Calculated properties

According to r2SCAN meta-GGA, MoPt2-type VNi2 has a pressure coefficient dω/dp of the highest optical phonon of 2.4 cm-1/GPa, a Grueneisen coefficient of the highest-lying vibrational mode of 1.99, a lowest mode Grüneisen constant from 50 cm-1 upwards of 1.47 and a K of 234 GPa.